## Cd8Se5STe2 in F222
r2SCAN meta-GGA results
ΔEf: -0.56 eV/atom

## cubic Ba₄O₃S in P4̄3m, #215
B1WC results
calculated lowest direct bandgap: 3.570 eV

## trigonal Cu₃Lu₃S₅Se in P31m, #157
PET-OMat-S (machine-learned potential) results
softest optical mode frequency at q = 0 (negative if unstable): 60.69 cm⁻¹

## K6AsBi in P-6m2, +1% biaxial strain in the (10-10) plane
DFT-LDA results
calculated bandgap: 0.00 eV

## monoclinic Al₉Cr₂ in P2₁/c, #14
PBEsol+DMFT results
maximum long-time d-shell magnetic moment in the paramagnetic phase: 0.773 μ_B
largest unscreened (instantaneous) d-shell local moment: 2.135 μ_B
quasiparticle mass renormalisation: 1.617

## Na2CdSiSe4 in I-42m
WC results
volume: 27.8 Å^3/atom

## InGaBi2 in I-42d
r2SCAN meta-GGA results
calculated bandgap: 0.00 eV

## monoclinic Cu₂HgIn₂S₅ in Cm, #8
HSE06 hybrid DFT results
calculated bandgap: 0.79 eV